r²SCAN+rVV10 gives the (010) surface plane of triclinic In₅SnSb₃Te (space group P1, triclinic) (outermost layer In, subsurface Te and, on the other side, outermost layer Sn, subsurface In) a mean surface energy γ of 0.65 J/m^2 and an average isotropic surface stress (positive = tensile) of 1.1 N/m. HSE06 hybrid DFT predicts that Mg on Al's site next to a vacancy of Al in alpha-Al2O3 (space group R-3c) (remark: Mg_Al–v_Al(+1) can rearrange into a lower defect; the host may rearrange around Mg_Al–v_Al(+1); Mg_Al–v_Al can rearrange into a lower defect; another spin is within 0.1 eV) has a total magnetization for charge state q = +1 of 3 μ_B. r2SCAN meta-GGA predicts that the (110) surface of Ni3Al7 (space group Im-3m) (ending in half a plane of Al over Ni) has a work function φ of 4.17 eV. r²SCAN with HSE06 band edges predicts that Co on Zn's site in SrZnAsF (space group P4/nmm) has a number of unpaired spins in charge state 0 of 3 and a number of unpaired spins in charge state -1 of 2. r²SCAN+rVV10 with HSE06 band edges predicts that a Mg-for-Al substitution (Mg_Al) in tetragonal ordered AgIn₀.₅Al₀.₅Se₂ (space group I4̄, tetragonal) has an acceptor level (0/-1) above E_v of 0.11 eV and an acceptor level (0/-1) below E_c of 1.49 eV. r2SCAN meta-GGA predicts that Se on As's site next to Se on As's site in zinc-blende GaAs (space group F-43m) has a minimum energy found with respect to the nearest pair for charge +2 and defect–defect distance 5.67 Å of -0.08 eV. r²SCAN+rVV10 gives a statistically disordered mixed crystal of GeTeSe (6.7% Se) (space group R3m, rhombohedral) a mean first-shell distance R for Ge–Te pairs of 2.81 Å and a mean first-shell distance R for Ge–Se pairs of 2.62 Å. r²SCAN+rVV10 gives the (301̄) surface plane of monoclinic NiTeF₂ (space group P2/c, monoclinic) (outermost layer F, subsurface NiTe) a work function φ of 4.77 eV.